{"compound": "NaI (sodium iodide)", "space_group": "Fm-3m", "method": "PBE+D3(BJ)", "directionally averaged hole effective mass (harmonic mean) [m₀]": 0.743}
{"compound": "ordered SnGe0.5Si1.5N4", "space_group": "Pm", "system": "ε_biax = -3% in the (001) plane, all other strains zero", "method": "GGA-PBEsol", "remark": "doubtful", "directionally averaged hole effective mass (harmonic mean) [m₀]": 3.241}
{"compound": "Ce2TiO6", "space_group": "P-3m1", "system": "at the lattice parameters of Ce2ZrO6", "method": "GGA-PBEsol", "directionally averaged hole effective mass (harmonic mean) [m₀]": 1.129}
{"compound": "ordered Mg0.25Zn0.75O", "space_group": "Amm2", "system": "(010) plane strained biaxially by -2.4%", "method": "GGA-PBEsol", "directionally averaged hole effective mass (harmonic mean) [m₀]": 0.619, "strain-induced change in total energy [meV atom⁻¹]": 9.678, "direction-averaged in-plane stress σip (positive for tension) [GPa]": -5.155}
{"compound": "ordered Ge0.5Si0.5O2", "space_group": "C2", "system": "-1% axial strain in the [001] direction", "method": "GGA-PBEsol", "remark": "doubtful", "directionally averaged hole effective mass (harmonic mean) [m₀]": 4.243}
{"compound": "RbAu3Se2", "space_group": "P-3m1", "system": "(0001) plane strained biaxially by +2.4%", "method": "revPBE", "directionally averaged hole effective mass (harmonic mean) [m₀]": 0.677, "strain-induced change in total energy [meV atom⁻¹]": 2.280, "direction-averaged in-plane stress σip (positive for tension) [GPa]": 0.435}
{"compound": "PbGe3Te4", "space_group": "Pm", "method": "r2SCAN+rVV10", "remark": "doubtful: the gap is so narrow that the bands may be inverted", "directionally averaged hole effective mass (harmonic mean) [m₀]": 0.215}
{"compound": "LiNbO3-type zinc metagermanate", "space_group": "R3c", "system": "ε_biax = +2% in the (10-10) plane, all other strains zero", "method": "GGA-PBE", "directionally averaged hole effective mass (harmonic mean) [m₀]": 2.454, "strain-induced change in total energy [meV atom⁻¹]": 9.685, "direction-averaged in-plane stress σip (positive for tension) [GPa]": 7.728}